{"formula": "Bi3Sb2Te5", "sg": "No. 166", "case": "+2% uniaxial strain along [0001]", "xc": "DFT (PBEsol)", "density of states within about 0.2 eV of the Fermi level [states/eV per atom]": 0.582, "energy relative to the unstrained cell [meV/atom]": 1.131, "uniaxial stress, positive in tension [GPa]": 0.422}
{"formula": "δ-tungsten mononitride", "sg": "No. 187", "case": "+3.6% uniaxial strain along [1-100], other dimensions held", "xc": "DFT (PBE)", "density of states within about 0.2 eV of the Fermi level [states/eV per atom]": 0.557, "mean Fermi velocity [10⁵ m/s]": 6.557, "uniaxial stress, positive in tension [GPa]": 20.17}